Calculated properties

* α-alumina (space group R-3c, No. 167), (Ca_Al + F_O) complex, charge -1, spin 1/2, about C1 symmetry, nucleus: Al with 5 O at 1.83 to 2.03 Å, with the most spin: HSE06 (remark: this charge is never the stable one; the isotropic part lacks core polarization) principal ²⁷Al hyperfine value (smallest in size) 733 MHz, principal ²⁷Al hyperfine value (middle in size) 734 MHz, principal ²⁷Al hyperfine value (largest in size) 823 MHz
* wurtzite aluminum nitride (space group P6_3mc, No. 186), (O_N + Ti_Al) complex, charge -1, spin 3/2, about C1 symmetry, nucleus: Al with 3 N at 1.90 to 1.95 Å and 1 O at 1.91 Å, 2.85 Å from the atom with the most spin: HSE06 (remark: the isotropic part lacks core polarization) principal ²⁷Al hyperfine value (smallest in size) 37.0 MHz, principal ²⁷Al hyperfine value (middle in size) 37.2 MHz, principal ²⁷Al hyperfine value (largest in size) 54.1 MHz